{"formula": "In4P2AsSb", "sg": "P3m1", "xc": "DFT-PBEsol", "atomic volume [Å^3/atom]": 28.2}
{"formula": "orthorhombic W2Ag", "sg": "Fmmm", "xc": "SCAN", "average DOS within approximately ±0.2 eV of the Fermi level [states/eV per atom]": 0.664, "mean Fermi speed [10⁵ m/s]": 5.396}
{"formula": "rhombohedral In3GaPSb3", "sg": "R3m", "case": "under 1 GPa", "xc": "DFT-r2SCAN", "cell length a [angstrom]": 4.417, "lattice parameter c [angstrom]": 43.45, "mass density [g/cc]": 5.499, "mean nearest-neighbour distance [angstrom]": 2.653, "shortest Ga–neighbor distance in the first coordination shell [angstrom]": 2.636, "longest Ga bond length in the first coordination shell [angstrom]": 2.683}
{"formula": "cubic V6PdSi", "sg": "Pm-3", "xc": "DFT-r2SCAN", "isotropic Poisson ratio (VRH)": 0.327, "aggregate compressional wave velocity V_P [km/s]": 6.815, "v_t (polycrystal) [km/s]": 3.458, "Debye temperature (elastic) [K]": 487.2}
{"formula": "triclinic Ca4Sn6AlZn", "sg": "P1", "xc": "DFT-PBEsol", "mass density [g/cc]": 5.206, "mean nearest-neighbour distance [angstrom]": 2.924, "cell length a [angstrom]": 6.255, "lattice constant b [angstrom]": 6.330, "lattice parameter c [angstrom]": 8.642, "average distance between Al and its 4 nearest neighbours [angstrom]": 2.804}
{"formula": "rhombohedral ZrSi5C6", "sg": "R3", "xc": "DFT-r2SCAN", "reciprocal of the direction-averaged inverse hole effective mass [m_0]": 1.007}
{"formula": "rhombohedral LuGaO3", "sg": "R32", "case": "in the unit cell of ScGaO3", "xc": "DFT-HSE06", "calculated minimum direct band gap [eV]": 5.811}
{"formula": "InAl3As4", "sg": "I-42m", "xc": "vdW-DF3-opt2", "atomic volume [Å^3/atom]": 24.5}
{"formula": "cubic CaCu4In", "sg": "F-43m", "case": "-0.75% strain applied along the [001] axis", "xc": "PET-OMat-S (machine-learned potential)", "softest optical mode frequency at q = 0 (negative if unstable) [1/cm]": 99.34}
{"formula": "rhombohedral InGa3TlSb5", "sg": "R3m", "xc": "PET-OMat-S (machine-learned potential)", "remark": "without LO-TO splitting", "top zone-centre optical mode [1/cm]": 201}
{"formula": "Y2ZnPd3", "sg": "R-3m", "xc": "PET-OMat-S (machine-learned potential)", "atomic volume [Å^3/atom]": 18.9}
{"formula": "orthorhombic HgZn3SeTe3", "sg": "Pmm2", "xc": "Stillinger-Weber (force field)", "atomic volume [Å^3/atom]": 28.1}
{"formula": "orthorhombic MoCu5", "sg": "Cmmm", "xc": "AM05", "average DOS within approximately ±0.2 eV of the Fermi level [states/eV per atom]": 0.531}
{"formula": "cubic Hf2MoAu", "sg": "Fm-3m", "xc": "MS2", "atomic volume [Å^3/atom]": 18.2}
{"formula": "monoclinic Mg2AlGa3O8", "sg": "Cm", "xc": "DFT-r2SCAN", "E_form [eV/atom]": -2.49}
{"formula": "tetragonal Sc3TiCu4", "sg": "P4/mmm", "xc": "DFT-r2SCAN", "E_form [eV/atom]": -0.23}
{"formula": "RbMgSbCl6", "sg": "P312", "xc": "HSE06+BSE", "binding energy of the lowest Q = 0 exciton [eV]": 1.127, "optical gap (lowest bright exciton) [eV]": 3.298, "refractive index at 589 nm including excitonic effects": 2.037}
{"formula": "orthorhombic MgZrNi2", "sg": "Amm2", "xc": "SevenNet-l3i5 (machine-learned potential)", "E_form [eV/atom]": -0.32}
{"formula": "tetragonal KLiCdSe2", "sg": "I-4m2", "xc": "PET-OMAD-S (machine-learned potential)", "E_form [eV/atom]": -1.01}
{"formula": "cubic SrLaCuIn", "sg": "F-43m", "xc": "DFT-PBEsol", "average DOS within approximately ±0.2 eV of the Fermi level [states/eV per atom]": 0.729, "mean Fermi speed [10⁵ m/s]": 4.162, "Voigt–Reuss–Hill shear modulus [GPa]": 17.19, "polycrystalline Young's modulus (Hill) [GPa]": 45.67, "elastic constant C11 [GPa]": 60.93, "elastic constant C12 [GPa]": 35.94}
{"formula": "In2Al2NP3", "sg": "Amm2", "case": "-3% biaxial strain in the (001) plane", "xc": "DFT-r2SCAN", "atomic volume [Å^3/atom]": 19.5}
{"formula": "monoclinic CdHgSTe", "sg": "Cm", "xc": "DFT-HSE06", "calculated E_g [eV]": 0.62}
{"formula": "orthorhombic ZnSiN2", "sg": "Pna21", "case": "-0.5% biaxial strain in the (001) plane", "xc": "DFT-r2SCAN", "strain-induced change in total energy [meV/atom]": 0.778, "direction-averaged in-plane stress σ_ip (positive for tension) [GPa]": -2.449}
{"formula": "orthorhombic CaLaIn4", "sg": "Imm2", "case": "-3% strain applied along the [100] axis", "xc": "DFT-r2SCAN", "cell length a [angstrom]": 4.670, "lattice constant b [angstrom]": 7.701, "lattice parameter c [angstrom]": 9.228, "mass density [g/cc]": 6.388, "mean nearest-neighbour distance [angstrom]": 3.059, "shortest Ca–neighbor distance in the first coordination shell [angstrom]": 3.393}
{"formula": "cubic TiMn2Ga", "sg": "Fm-3m", "xc": "DFT (LDA)", "atomic volume [Å^3/atom]": 12.2}
{"formula": "LaIrSiC", "sg": "P4/nmm", "xc": "OFR2", "E_form [eV/atom]": -0.74}
{"formula": "trigonal Ta2W3V4", "sg": "P-3m1", "xc": "BEEF-vdW", "E_form [eV/atom]": -0.03}
{"formula": "tetragonal VPdNi2Ge2", "sg": "P4mm", "case": "under 10 GPa", "xc": "PET-OMAD-S (machine-learned potential)", "softest optical mode frequency at q = 0 (negative if unstable) [1/cm]": 93.52}
{"formula": "orthorhombic TaPt", "sg": "Pmma", "xc": "DFT (LDA)", "v_t (polycrystal) [km/s]": 2.509, "Debye temperature (elastic) [K]": 334.1}
{"formula": "trigonal ZrSn2S5Se", "sg": "P3m1", "case": "under biaxial strain of +0.8% in the (0001) plane", "xc": "rVV10", "remark": "without LO-TO splitting", "top zone-centre optical mode [1/cm]": 321}
{"formula": "monoclinic Fr2Na3Cl5", "sg": "C2/m", "xc": "PET-MAD-S 1.6 (machine-learned potential)", "incompressibility [GPa]": 19}
{"formula": "monoclinic Cs2BaZn2Se4", "sg": "C2/m", "xc": "r2SCAN+D3(BJ)", "mean high-frequency relative permittivity": 4.505, "directionally averaged long-wavelength refractive index": 2.122}